Calculated properties

AlN in the amorphous state, reaction Al-N + HF → Al-F + H-N of one molecule with one Al-N bond, at one 1.86 Å bond picked as typical, with the attacked Al bonded to 4 N, and the leaving N to 4 Al at angles of 84°, 112° and 136° to the bond, in the product; r2SCAN+rVV10 (remark: a learned potential made the glass; other bonds change too; the molecule falls apart with no barrier; the attacked bond doesn't fully break); distance of the departing nitrogen atom from the attacked aluminum atom: 1.88 Å; internuclear distance r between the attacked aluminum and the fluorine of the attacking molecule: 1.83 Å; distance between the F of the molecule and the transferred H: 1.94 Å; d(N_leaving–H_transferred): 1.03 Å